Calculations on tetragonal CrCoCuCd (No. 129) (using the CrCoCuIn cell parameters) with DFT (PBEsol) yield an average DOS within approximately ±0.2 eV of the Fermi level of 1.241 states/eV per atom, a near-EF spin polarization of 59.15 % and a largest on-site spin moment of 2.400 μB. Calculations on Ni3Sn (Fm-3m) (at 8 GPa) with r2SCAN meta-GGA yield an average DOS within approximately ±0.2 eV of the Fermi level of 0.636 states/eV per atom and an average vF of 5.088 10⁵ m/s. With DFT (PBEsol), we obtain for tetragonal CaNiO₂ (No. 123) (at p = 4 GPa) an average DOS within approximately ±0.2 eV of the Fermi level of 0.587 states/eV per atom. With r2SCAN meta-GGA, we obtain for Ba2Cu2PAs (P-6m2) (-3% biaxial strain in the (10-10) plane) an average DOS within approximately ±0.2 eV of the Fermi level of 0.074 states/eV per atom and an average of the two in-plane principal stresses (tension taken as positive) of -4.176 GPa. With r2SCAN meta-GGA, we obtain for rhombohedral CdGaPTe (No. 160) an average DOS within approximately ±0.2 eV of the Fermi level of 0.042 states/eV per atom. With mBEEF, we obtain for CrNbF6 (P4/mmm) (no spin) an average DOS within approximately ±0.2 eV of the Fermi level of 1.286 states/eV per atom and an E − E(FM start) of 2991 meV per Cr atom. Calculations on tetragonal Fe₄CoNi₃ (No. 99) (+2% biaxial strain parallel to (100)) with LAK yield an average DOS within approximately ±0.2 eV of the Fermi level of 0.681 states/eV per atom, a near-EF spin polarization of -65.72 % and a largest on-site spin moment of 2.921 μB. Calculations on tetragonal BaLaS₂Br (No. 129) with rSCAN yield an average DOS within approximately ±0.2 eV of the Fermi level of 0.193 states/eV per atom. With DFT-LDA, we obtain for VPt3 (Pmmn) an average DOS within approximately ±0.2 eV of the Fermi level of 0.900 states/eV per atom. With N12, we obtain for tetragonal Zr₂CrAg (No. 123) an average DOS within approximately ±0.2 eV of the Fermi level of 1.049 states/eV per atom and an average vF of 2.906 10⁵ m/s. Calculations on orthorhombic Nb₂Ru₃IrCo₂ (No. 25) (at p = 10 GPa) with DFT (PBEsol) yield an average DOS within approximately ±0.2 eV of the Fermi level of 0.925 states/eV per atom. Calculations on AgCd (Pm-3m) with WC yield an average DOS within approximately ±0.2 eV of the Fermi level of 0.254 states/eV per atom and an average vF of 15.10 10⁵ m/s.